Mg2Cd4Zn2PTe7 (R3m), middle pair by PET-OMat-S (machine-learned potential) -> energy change ΔE on forming the pair from isolated defects 0.568 eV
triclinic silver cadmium bismuth sulfide (Ag$_3$CdBi$_8$S$_{15}$) (P1, No. 1), small pair separation by HSE (remark: doubtful: it includes the strain energy of another functional's geometry) -> energy change ΔE on forming the pair from isolated defects 0.106 eV